Simulation summary

MS1 gives Cr3Si-type Ta3Si a cell volume per atom of 16.3 Å³/atom.
PBEsol predicts that a neutral Cu interstitial in BeY3CrS7 (P63) (24-atom cell, from the pure elements) (remark: not the ground state) has an E_form of 0.53 eV.